Calculated properties

Q: What does r2SCAN shifted to the HSE06 gap give for CuIrS2 (R-3m, no. 166)?
A: The long-wavelength limit of the optical refractive index n_∞ is 3.04, the ion-clamped dielectric constant is 9.27, the n at 589 nm is 3.50, the long-wavelength birefringence is 0.056, the birefringence (λ = 589 nm) is 0.086 and the threshold energy for direct absorption of 1 per micrometer is 2.31 eV.

Q: What does r²SCAN give for W2FeB2 (P4/mbm, no. 127)?
A: The orbital-resolved DOS at E_F for W 5d (eV⁻¹ per W atom) is 0.50, the orbital-resolved DOS at E_F for Fe 3d (eV⁻¹ per Fe atom) is 0.54 and the orbital-resolved DOS at E_F for B 2p (eV⁻¹ per B atom) is 0.080.

Q: What does r2SCAN+rVV10 shifted to the HSE06 gap give for Sr3AsP2 (P-62m, no. 189)?
A: The calculated absorption onset relative to the band gap is 0.85 eV, the threshold energy for direct absorption of 10 per micrometer is 2.34 eV, the absorption coefficient at 589 nm from direct transitions is 1.8 per μm and the ideal solar cell efficiency for a 0.5 μm thick absorber with direct absorption only is 11.4 %.

Task: estimate the r²SCAN result for Cs2PaO4 (I4/mmm, no. 139).
Answer: closest Pa–O contact distance 2.00 Å and closest Cs–O contact distance 3.13 Å

Q: What does r2SCAN+rVV10 give for Y2RhBi (P2_1/m, no. 11)?
A: The reflectance at 450 nm is 45 %, the reflectance at 550 nm is 46 %, the reflectance at 633 nm is 49 % and the reflectance at 650 nm is 49 %.

Q: What does r²SCAN give for Au3Zn4 (R-3m, no. 166)?
A: The mean atomic volume is 17 Å³ per atom.

Q: What does r²SCAN give for Hf2Al6Ge (C2/m, no. 12)?
A: The free-carrier plasma frequency is 4.60 eV, the Fermi velocity v_F (rms) is 5.70 ×10⁵ m/s, the resistivity–mean free path product (ρλ) is 14.4 ×10⁻¹⁶ Ω m², the smallest intraband plasma frequency is 3.73 eV, the maximum Drude plasma frequency is 5.10 eV and the ρλ product along the best axis is 11.8 ×10⁻¹⁶ Ω m².

Task: estimate the r²SCAN result for Zr2Ni6Zn (P-3m1, no. 164).
Answer: worst-axis ρ_0λ 19.2 ×10⁻¹⁶ Ω m²

Q: What does r2SCAN+U shifted to the HSE06 gap give for BaMo2O3(PO4)(P2O7) (Cc, no. 9)?
A: The principal refractive index at 589 nm (axis inclined 33° to c) is 1.95, the refractive index n_b at 589 nm is 2.63 and the n (λ = 589 nm, E at 23° to a) is 3.01.

Task: estimate the r²SCAN result for Sr5Cu2O8 (I4/mmm, no. 139).
Answer: Cu 3d orbital occupancy per atom 9.0, occupied Cu 3d band center relative to the valence band maximum -3.16 eV, O 2p orbital occupancy per atom 5.2 and occupied O 2p band center relative to the valence band maximum -1.83 eV

Task: estimate the r²SCAN result for nickel sulfarsenide (P2_1/c, no. 14).
Answer: average net Bader charge per Ni atom 0.40 e, average net Bader charge per As atom 0.22 e and average net Bader charge per S atom -0.61 e

Q: What does r²SCAN give for Ca2NiAl3 (P6_3/mmc, no. 194)?
A: The electric field gradient (EFG) V_zz at calcium nuclei is 1.42 ×10²¹ V/m², the Ca quadrupolar asymmetry parameter η_Q is 0.00, the Ca quadrupolar coupling constant C_Q (absolute value) is 1.40 MHz, the frequency of the uppermost Ca NQR line is 0.299 MHz, the electric field gradient (EFG) V_zz at nickel nuclei is 1.96 ×10²¹ V/m² and the Ni quadrupolar asymmetry parameter η_Q is 0.00.

Q: What does r2SCAN+rVV10 give for C20H22F4O6S2 (C2, no. 5)?
A: The mean atomic volume is 10 Å³ per atom.

Task: estimate the r²SCAN result for Y3Mg3Rh2Pt (P-62m, no. 189) (remark: metallic, and in good metals electrons carry most of the heat).
Answer: ratio of bulk to shear moduli (K/G) 2.86, speed of sound (longitudinal) 4.40 km/s, S-wave velocity V_S 2.15 km/s, Debye sound velocity v_D 2.41 km/s, Debye temperature 261 K and κ_L,min 0.64 W/mK

Q: What does r2SCAN+rVV10 give for CsLaFeS3 (P21/m)?
A: The m_h* (∥ b) is 3.3 m₀.

Q: What does r²SCAN give for Li4GaAl3O8 (R-3m, no. 166)?
A: The enthalpy of formation is -2.8 eV per atom.

Task: estimate the r²SCAN result for Ag3ZnIn (P-1, no. 2).
Answer: free-carrier plasma frequency 6.70 eV, Fermi velocity v_F (rms) 11.8 ×10⁵ m/s, resistivity–mean free path product (ρλ) 13.7 ×10⁻¹⁶ Ω m², smallest intraband plasma frequency 6.23 eV, maximum Drude plasma frequency 7.23 eV and ρλ product along the best axis 12.1 ×10⁻¹⁶ Ω m²

Q: What does HSE06 give for RbCrUO6(OH)·H2O (P2_1/c, no. 14)?
A: The calculated direct band gap is 3.85 eV, the calculated band gap in the presence of spin-orbit coupling is 3.75 eV and the calculated smallest same-k valence-to-conduction gap with SOC is 3.75 eV.

Q: What does r²SCAN give for La3Cu4Zn2 (C2/m)?
A: The elastic stiffness constant C44 is 14.4 GPa, the elastic stiffness constant C55 is 16.7 GPa, the elastic stiffness constant C66 is 12.5 GPa, the elastic stiffness constant C15 is -9.4 GPa, the elastic stiffness constant C25 is -12.0 GPa and the elastic stiffness constant C35 is -8.8 GPa.

Q: What does r²SCAN give for Sr2IrPtIn4 (Amm2, no. 38)?
A: The ε_2 at 0.5 eV excluding the intraband (Drude) term is 53, the ε_2 at 0.75 eV excluding the intraband (Drude) term is 37, the ε_2 at 1 eV excluding the intraband (Drude) term is 24, the ε_2 at 1.25 eV excluding the intraband (Drude) term is 20, the ε_2 at 1.5 eV excluding the intraband (Drude) term is 21 and the ε_2 at 2 eV excluding the intraband (Drude) term is 12.

Q: What does r²SCAN give for BaCu3F9 (Amm2)?
A: The magnetic moment per atom is 0.0 μB/atom.

Q: What does r²SCAN give for Mn6GeSi (P4/mmm)?
A: The bulk modulus is 88 GPa.

Task: estimate the r²SCAN result for Mn2Fe4Ga2C (P4/mmm, no. 123).
Answer: magnetic moment per atom 1.8 μB/atom

Q: What does HSE06 give for Tl2ScInF6 (R-3, no. 148)?
A: The calculated bandgap energy is 3.4 eV.